DFT results

Hf2Pd3Ag (P4mm), neutral Hf antisite on the Pd site (HfPd) (next to 1 Ag, 5 Hf and 4 Pd), relative to the pure elements, supercell of 24 atoms | DFT-PBEsol | E_f: 2.52 eV